DFT results

ScNi2TaO6 [R3]
functional: HSE06
Debye temperature derived from elastic moduli: 538.9 K